Task: estimate the HSE03 result for cubic ZrTa$_2$ intermetallic (Fd$\bar{3}$m, cubic).
Answer: density of states N(E) averaged over approximately E$_F$ ± 0.4 eV 1.790 states/eV per atom

Q: What does HSE06 give for tetragonal TiNbCo$_4$Al$_2$ intermetallic (P$\bar{4}$m2, tetragonal)?
A: The density of states N(E) averaged over approximately E$_F$ ± 0.4 eV is 0.580 states/eV per atom.

Q: What does r2SCAN give for a Ge-on-Cr substitution (Ge$_{Cr}$) (12-fold site) in cubic chromium carbide Cr$_{23}$C$_6$ (Fm$\bar{3}$m, cubic) (1 in 23)?
A: The density of states N(E) averaged over approximately E$_F$ ± 0.4 eV is 0.746 states/eV per atom.

Task: estimate the HISS result for the Nb_Mo defect (site 1 of 2) in Mo2TiWS8 (P3m1, No. 156) (1 in 6).
Answer: density of states N(E) averaged over approximately E$_F$ ± 0.4 eV 0.103 states/eV per atom

Q: What does rMS-RPBEl give for tetragonal hafnium ruthenium silicide HfRu$_2$Si$_2$ (I4/mmm, tetragonal)?
A: The density of states N(E) averaged over approximately E$_F$ ± 0.4 eV is 0.374 states/eV per atom.

Task: estimate the r2SCAN+D3(BJ) result for a neutral Th vacancy in ThPtIn (P-62m) (27-atom cell).
Answer: density of states N(E) averaged over approximately E$_F$ ± 0.4 eV 0.545 states/eV per atom

Q: What does r2SCAN+SOC give for a neutral Ca vacancy defect (Vac$_{Ca}$) in orthorhombic Ca$_2$Pd$_2$Cu intermetallic (Immm, orthorhombic) (30-atom cell)?
A: The density of states N(E) averaged over approximately E$_F$ ± 0.4 eV is 0.342 states/eV per atom.

Q: What does r2SCAN+rVV10 give for tetragonal magnesium vanadium oxide MgV$_2$O$_4$ (I4$_1$/amd, tetragonal) (remark: doubtful: the run may have ended in a false, metastable or unconverged electronic or spin state)?
A: The density of states N(E) averaged over approximately E$_F$ ± 0.4 eV is 0.447 states/eV per atom.

Q: What does r2SCAN+D3(BJ) give for a Ga-on-Al substitution (Ga$_{Al}$) in rhombohedral CaScAu$_4$Al$_2$ intermetallic (R$\bar{3}$m, rhombohedral) (1 in 8)?
A: The density of states N(E) averaged over approximately E$_F$ ± 0.4 eV is 0.373 states/eV per atom.

Q: What does r2SCAN give for an In-on-Au substitution (In$_{Au}$) in orthorhombic HfZr$_2$PtAu$_2$Al$_3$ (Amm2, orthorhombic) (1 in 8)?
A: The density of states N(E) averaged over approximately E$_F$ ± 0.4 eV is 0.339 states/eV per atom.

Task: estimate the BEEF-vdW result for tetragonal Ta$_2$NbW$_5$ intermetallic (P$\bar{4}$m2, tetragonal).
Answer: density of states N(E) averaged over approximately E$_F$ ± 0.4 eV 0.559 states/eV per atom

Q: What does r2SCAN+rVV10 give for a neutral H interstitial in Fe3Al (Fm-3m) (32-atom cell)?
A: The density of states N(E) averaged over approximately E$_F$ ± 0.4 eV is 0.725 states/eV per atom, the degree of spin polarisation around E$_F$ is -53.57 %, the net magnetic moment of the simulation cell (spin only) is 58.77 Bohr magnetons and the max. atomic spin moment m$_s$ is 2.685 Bohr magnetons.